| Crystal | Case | Theory | Remark | Result |
|---|---|---|---|---|
| Y2Si2O7 in non-crystalline form | reaction Si-O + HF → Si-F + H-O of one molecule with one Si-O bond, one site chosen for a low-lying TS, bond length 1.58 Å, attacked Si neighbors: 4 O, leaving O neighbors: 1 Si + 2 Y, angles to the bond: 99°, 158° | r2SCAN+rVV10 | a learned potential made the glass; the molecule splits at another bond first; the attacked bond doesn't fully break | theoretical HOMO–LUMO gap of the product cell at Γ 4.74 eV |
| amorphous GeS2 | reaction S-S + H2O → S-OH + H-S of one molecule with one S-S bond, at one 2.05 Å bond picked for a low product, with the attacked S bonded to 2 S, and the leaving S to 1 S and 1 Ge at an angle of 98° to the bond | PBE0-D3(BJ) on r2SCAN+rVV10 geometries | a learned potential made the glass | theoretical band gap Eg at Γ of the pristine host (no molecule present) 3.29 eV; theoretical Γ-point band gap of the supercell in the pre-reaction complex 3.19 eV; theoretical E_LUMO − E_HOMO at Γ for the TS cell 2.72 eV; theoretical HOMO–LUMO gap of the product cell at Γ 3.28 eV |
| amorphous ZrSiO4 | reaction Si-O + NH3 → Si-NH2 + H-O of one molecule with one Si-O bond, at one 1.67 Å bond picked for a low transition state, with the attacked Si bonded to 4 O, and the leaving O to 1 Si and 2 Zr at angles of 98° and 105° to the bond | PBE0-D3(BJ) on r2SCAN+rVV10 geometries | a learned potential made the glass | theoretical band gap Eg at Γ of the pristine host (no molecule present) 6.26 eV; theoretical Γ-point band gap of the supercell in the pre-reaction complex 6.12 eV; theoretical HOMO–LUMO gap of the product cell at Γ 6.28 eV |
| hydrogenated amorphous silicon carbonitride (SiCN:H) with 21% H (modelled as Si46N32C26H28) | reaction Si-N + HCl → Si-Cl + H-N of one molecule with one Si-N bond, at one 1.73 Å bond picked as typical, with the attacked Si bonded to 2 N and 2 C, and the leaving N to 3 Si at angles of 121° and 122° to the bond | PBE0-D3(BJ) on r2SCAN+rVV10 geometries | the glass is a bond-switching model; this glass's gap and easiest reactions may be those of defects; the attacked bond doesn't fully break | theoretical E_LUMO − E_HOMO at Γ for the TS cell 4.60 eV; theoretical HOMO–LUMO gap of the product cell at Γ 4.68 eV |
| InGaZnO4 in non-crystalline form | reaction Zn-O + HCl → Zn-Cl + H-O of one molecule with one Zn-O bond, one typical site, d(Zn–O) = 1.95 Å, ∠Zn–O–X = 93°, 93° and 127° to this bond, attacked Zn coordination 4 O, leaving O coordination 2 Zn + 2 In | r2SCAN+rVV10 | a learned potential made the glass | theoretical band gap Eg at Γ of the pristine host (no molecule present) 1.43 eV |
| Y2O3 in non-crystalline form | reaction Y-O + NH3 → Y-NH2 + H-O of one molecule with one Y-O bond, one typical site with d(Y–O) = 2.16 Å, CN(attacked Y) = 6 O, CN(leaving O) = 4 Y, ∠Y–O–Y = 87°, 100° and 105° to this bond | r2SCAN+rVV10 | a learned potential made the glass; the attacked bond doesn't fully break | theoretical E_LUMO − E_HOMO at Γ for the TS cell 4.14 eV; theoretical HOMO–LUMO gap of the product cell at Γ 4.13 eV |
| borophosphosilicate glass with three B and two P to 14 Si (modelled as Si28B6P4O75) | reaction Si-O + H2S → Si-SH + H-O of one molecule with one Si-O bond, at one 1.62 Å bond picked as typical, with the attacked Si bonded to 4 O, and the leaving O to 2 Si at an angle of 136° to the bond | PBE0-D3(BJ) on r2SCAN+rVV10 geometries | the glass is a bond-switching model | theoretical band gap Eg at Γ of the pristine host (no molecule present) 7.73 eV; theoretical Γ-point band gap of the supercell in the pre-reaction complex 6.45 eV; theoretical E_LUMO − E_HOMO at Γ for the TS cell 6.92 eV; theoretical HOMO–LUMO gap of the product cell at Γ 6.27 eV |
| amorphous Si:H at 10 at.% H concentration (cell composition H12Si108) | reaction Si-H + HCl → Si-Cl + H2 of one molecule with one Si-H bond, one selected 1.49 Å bond with a low TS, the attacked Si bonded to H at 1.49 Å and to Si at 2.34, 2.36 and 2.37 Å, the leaving H bonded to 1 Si | PBE0-D3(BJ) on r2SCAN+rVV10 geometries | a learned potential made the glass; the highest of 3 saddles; a higher saddle may lie on the way | theoretical E_LUMO − E_HOMO at Γ for the TS cell 2.08 eV |